DFT results

(10-10) surface of fluorinated wurtzite-type ZnO, 11.9 F atoms/nm², ligand transfer F* + SiF3Cl → Cl* + SiF4, which hands Cl to a top Zn atom (originally bonded to 4 F and 1 O), 1.34 nm² cell by r2SCAN+rVV10 (remark: other bonds change too; the product has a lower form; the surface is metastable, as it has a lower form) -> new chlorine–zinc bond length in the product 2.31 Å